Computed values

compound; space group; case; method; remark; formation energy [eV]
Ta5Mo4Fe; P4/mmm; neutral Fe vacancy, 40-atom cell, from the pure elements; PET-OMat-S (machine-learned potential); -; 2.29
K2SnSeTe; P-1; neutral Sn-on-Se antisite, 30-atom cell, from the pure elements; DFT (PBEsol); -; 3.10
La3Cu3Al; P21/m; neutral Cu vacancy (9-fold site), 28-atom cell, from the pure elements; r2SCAN+rVV10; -; 0.79
Mg3Cd5Se8 (magnesium cadmium selenide); Pm, no. 6; neutral Vac_{Se} (site 4 of 6), 32-atom cell, chemical potentials of the pure elements; PET-OMat-S (machine-learned potential); -; 3.07
Pb5Mg3S7Se; Cm, no. 8; neutral Se_{Pb} (site 2 of 5), 48-atom cell, chemical potentials of the pure elements; r2SCAN+SOC; doubtful: it includes the strain energy of another functional's geometry; 1.97
MoSiC2; P1, no. 1; neutral Si_{Mo} (site 1 of 3), 24-atom cell, chemical potentials of the pure elements; DFT (PBEsol); doubtful: it relaxed to a cell whose proportions differ from the given one's by over 8%; 0.37
Ba3TaSn2O9 (barium tantalum tin oxide); P2/m, no. 10; neutral Vac_{O} (site 1 of 4), 30-atom cell, chemical potentials of the pure elements; DFT (r2SCAN); -; 2.44
Ta-W-Mo compound Ta3W4Mo; R3, no. 146; neutral Vac_{Mo}, 32-atom cell, chemical potentials of the pure elements; r2SCAN+rVV10; -; 3.86
Co-Ni-Al compound CoNi3Al2; P4mm, no. 99; neutral Vac_{Co}, 24-atom cell, chemical potentials of the pure elements; MACE-MPA-0 (machine-learned potential); -; 0.86
AgCu3Al2; P3m1; neutral Cu vacancy (site 3 of 3), 54-atom cell, from the pure elements; DFT (PBEsol); -; 0.93
La-Ni-Sn compound La3Ni8Sn; Cm, no. 8; neutral Sn_{Ni} (site 3 of 4), 36-atom cell, chemical potentials of the pure elements; DFT (r2SCAN); -; 0.29
Y3N2 (yttrium nitride); R-3m, no. 166; neutral N_{i}, 35-atom supercell, N-rich conditions; DFT (r2SCAN); -; -3.39
Ti-Nb-V compound TiNbV4; F-43m, no. 216; neutral vanadium-on-niobium antisite, 24-atom cell, chemical potentials of the pure elements; hybrid DFT (HSE06); doubtful: it includes the strain energy of another functional's geometry; 0.53
AlIn5As3Sb3; Amm2, no. 38; neutral Al_{Sb} (6-fold site), 24-atom cell, chemical potentials of the pure elements; DFT (PBEsol); doubtful; 0.78
CdHgZnTe3 (cadmium mercury zinc telluride); P3m1, no. 156; neutral Zn_{Hg} (site 1 of 2), 36-atom cell, chemical potentials of the pure elements; r2SCAN-L; doubtful: it includes the strain energy of another functional's geometry; -0.90
InB4Sb5; Cm, no. 8; neutral Vac_{Sb} (next to 3 B), 30-atom cell, chemical potentials of the pure elements; hybrid DFT (HSE06); doubtful: it includes the strain energy of another functional's geometry; 0.43
La8SbP3Te4; R-3m, no. 166; neutral Vac_{La} (next to 2 P, 1 Sb and 3 Te), 32-atom cell, chemical potentials of the pure elements; mBEEF; doubtful: it includes the strain energy of another functional's geometry; 2.97
AuScOSe; P21, no. 4; neutral Vac_{Au} (2-fold site), 32-atom cell, chemical potentials of the pure elements; DFT (r2SCAN); -; 0.78
SnSi3C; Cm; neutral Si vacancy (site 4 of 6), 30-atom cell, from the pure elements; hybrid DFT (HSE06); doubtful: it includes the strain energy of another functional's geometry; -0.87
SrCuNiF6; C2; neutral F interstitial, 27-atom cell, from the pure elements; r2SCAN+rVV10; -; -1.21
Mn-Pt-Ni compound MnPt3Ni8; P2/m, no. 10; neutral Vac_{Pt} (next to 12 Ni), 24-atom cell, chemical potentials of the pure elements; MACE-MPA-0 (machine-learned potential); -; 2.06
Sr-Ca-Pt compound SrCaPt; F-43m, no. 216; neutral Vac_{Pt}, 48-atom cell, chemical potentials of the pure elements; r2SCAN+rVV10; -; 2.54
Al3In4As4Sb3; Imm2, no. 44; neutral Sb_{As} (site 1 of 4), 28-atom cell, chemical potentials of the pure elements; DFT (r2SCAN); -; 0.50
PtPdTeSe3; Pc; neutral Pd interstitial, 24-atom cell, from the pure elements; DFT (r2SCAN); doubtful: it includes the strain energy of another functional's geometry; 0.93